DFT results

crystal & space group & case & functional & maximum local spin moment [μ_B] \\
\hline
GdLuO3(001) & Pnma, #62 & film thickness 5.6 Å & DFT (PBEsol) & 6.865 \\